Computed values

We ran r²SCAN+SOC on Pt3Cd [Pm-3m] (-1.6% biaxial strain in the (001) plane) and found that its electronic DOS in a window of about ±0.2 eV centered on the Fermi energy is 0.866 states/eV per atom, its mean Fermi speed is 3.946 10⁵ m/s, its strain-induced change in total energy is 5.422 meV/atom and its direction-averaged in-plane stress σ$_{ip}$ (positive for tension) is -3.568 GPa. When ordered Mg$_{1.5}$Zn$_{0.5}$Ag [P4/mmm] is calculated with r²SCAN+SOC, the electronic DOS in a window of about ±0.2 eV centered on the Fermi energy is 0.284 states/eV per atom. We ran GAM on WNi$_2$ [Immm] and found that its electronic DOS in a window of about ±0.2 eV centered on the Fermi energy is 0.612 states/eV per atom and its mean Fermi speed is 3.939 10⁵ m/s. When hexagonal Mn3Ge [P63/mmc] (+2.4% biaxial strain in the (0001) plane, other dimensions held) is calculated with r²SCAN-L, the electronic DOS in a window of about ±0.2 eV centered on the Fermi energy is 0.696 states/eV per atom, the spin polarization near E$_F$ is -7.11 % and the maximum local spin moment is 3.328 μ_B. As measured, unstrained Mn3Ge (D0_19, P63/mmc) has an ordered moment of 2.4 μB (for Mn, 77 K, composition Mn3.4Ge). We ran SCAN on LaNi$_2$P$_2$ [I4/mmm] (cell parameters taken from ZrNi$_2$P$_2$) and found that its electronic DOS in a window of about ±0.2 eV centered on the Fermi energy is 0.273 states/eV per atom. When Ag2CuGeS4 [I-4] is calculated with vdW-DF2, the electronic DOS in a window of about ±0.2 eV centered on the Fermi energy is 0.842 states/eV per atom. We ran BLYP on Co$_2$HfGa [P4/mmm] (under biaxial strain of -3% in the (001) plane) and found that its electronic DOS in a window of about ±0.2 eV centered on the Fermi energy is 0.488 states/eV per atom and its mean Fermi speed is 3.793 10⁵ m/s. We ran rSCAN on ScNiRhSi$_2$ [I-4m2] and found that its electronic DOS in a window of about ±0.2 eV centered on the Fermi energy is 0.571 states/eV per atom.